We ran HSE06-D3(BJ)//r2SCAN+rVV10 on the reaction C (second layer) + Si (top layer) → C (top layer) + Si (second layer) (direct exchange between the top two layers; the two bonded atoms swap places directly, with no adatom or vacancy to help) on clean Si(001)-2×1, strained by +3.0% in its plane (2.51 nm² cell) (remark: not checked against measurements; a bare dimer is flat rather than buckled in some state; its electronic state is in doubt; on this stretched face a flat dimer may be lower; the reference surface relaxed to a lower form; the surface rearranged as it relaxed) and found that its reaction energy (negative = exothermic) is -0.63 eV.
We ran rev-vdW-DF2//r2SCAN+rVV10 on the reaction Zr* + 4 F* + Hacnac(g) → ZrF3(acnac)(g) + HF(g) (acnac = 4-iminopent-2-en-2-olate) at the added Zr atom (originally bonded to 6 F) on β-ZrF4(100) with one additional formula unit of ZrF4 (1.54 nm² surface cell) (remark: r2SCAN+rVV10 missed its lab check on which materials etch) and found that its ΔE_rxn per atom removed (overall reaction) is 1.28 eV.
We ran PBE0-D3(BJ)//ωB97X-D3(BJ) on gaseous W(CO)5(NH3) (name: amminepentacarbonyltungsten) (remark: not checked against measurements) and found that its AEA (anion consists of loosely bound fragments) is 1.01 eV and its negative-ion vertical detachment energy (ion made up of loosely held fragments) is 2.40 eV.
We ran CCSD(T)//ωB97X-D3(BJ) on the gas-phase dissociative ionization e⁻ + AsMe2(OtBu) → AsMe2 + OtBu⁺ (rearranged) + 2 e⁻ (remark: not checked against measurements) and found that its thermochemical threshold at 0 K is 9.16 eV.
When a surface N atom (bonded to 5 Ta, and to Mo of the adsorbate; 0.6 Å below the adsorbate-free surface's top heavy atom) beside reacted MoOCl4 (split into Cl4Mo (on N and Ta) and O (on Ta)) on uncovered, distorted (100) face of TaN in its cubic phase (adsorbed at an areal density of 0.65/nm²) is calculated with PBEsol ΔSCF on r2SCAN+rVV10 geometries (remark: its lab check passed, but had no case like this; the thin slab distorts; the surface is metastable, as it has a lower form; the slab is probably too thin, so it may be 0.4 eV off; other products may be lower), the EB(N 1s) (EF = 0, calibrated to one experimental line) is 398.33 eV and the ΔBE(N 1s) vs. the substrate peak is -0.31 eV.
When the reaction Si-O + H2 → Si-H + H-O of one molecule with one Si-O bond in SiO2 in a low-density amorphous state (for one 1.62 Å Si–O bond chosen for its low-energy transition state, attacked Si coordinated by 4 O, leaving O by 2 Si, Si–O–Si angle 129°) is calculated with r2SCAN+rVV10 (remark: the glass is a bond-switching model), the zero-point contribution to the precursor-state energy (referenced to the gas-phase molecule and pristine glass) is 0.03 eV, the zero-point vibrational energy (ZPVE) correction to the saddle-point energy relative to the free molecule and the gas-free glass is 0.12 eV and the zero-point energy correction to the reaction energy (relative to the free gas and the empty glass) is 0.25 eV.
When a surface O atom (bonded to 2 H and In; donating an H bond to O; 0.5 Å above the adsorbate-free surface's top heavy atom) beside reacted acetylacetone (enol) (split into C5H7O2 (on In) and H (on O)) on hydroxylated bixbyite In2O3(111), with 3.4 bridging OH per nm² (coverage 0.56 per nm²) is calculated with r2SCAN+rVV10 (remark: other products may be lower), the shortest O–H bond length is 0.96 angstrom, the largest bond length d(O–H) is 0.99 angstrom, the O-In bond distance is 2.26 angstrom and the H···O hydrogen-bond length (as donor) is 1.67 angstrom.
When a vacant oxygen site near the boundary between amorphous SiO2 and the (010) face of β-phase Ga2O3 (site 2.4 Å inside β-Ga2O3, measured from interface 1, coordinated by 4 Ga) is calculated with hybrid DFT (HSE06) (remark: one site in one model; this method missed its lab check; includes rebonding), the configuration coordinate displacement ΔQ for the +2/0 transition is 16.1 amu^½ Å.